Crystal  Symmetry  Case  Functional  Remark  Result
Ag2AuSn  P3m1, No. 156  fixed Ag2CuSn cell  r2SCAN meta-GGA  doubtful  density of states within about 0.2 eV of the Fermi level 0.283 states/eV per atom
FePd3Co3Al  P-4m2  -  PET-OMat-S (machine-learned potential)  -  lowest optical phonon at the zone centre (negative if imaginary) 95.51 cm⁻¹